- Ni2RuSi6(001) surface [Immm, orthorhombic], 5.8 Å thin film: r2SCAN calculated band-gap energy 0.00 eV
- Hg2Mg3Li3 [P-6m2, hexagonal], Cu_Hg (site 2 of 2), 1 of 6 replaced: PBE (remark: doubtful) average DOS within approximately ±0.4 eV of the Fermi level 0.342 states/eV per atom
- CuAgClBr [P3m1, trigonal]: LDA (remark: doubtful: the gap is so narrow that the bands may be inverted) mh* (harmonic average over directions) 0.428 m0
- ordered LiFeP0.5As0.5 [Cmm2, orthorhombic], neutral Fe_Li (next to 1 As, 4 Fe and 4 P), 24-atom simulation cell, +1% equibiaxial strain parallel to (110): PBEsol average DOS within approximately ±0.4 eV of the Fermi level 0.614 states/eV per atom, electron spin polarization in an energy window around EF -32.60 %, M_tot per cell 4.852 μ_B, largest local spin magnetic moment μ_spin 2.675 μ_B